First-principles data

At the DFT-PBEsol level, In2PAs in Cm shows an E_f of -0.19 eV atom⁻¹.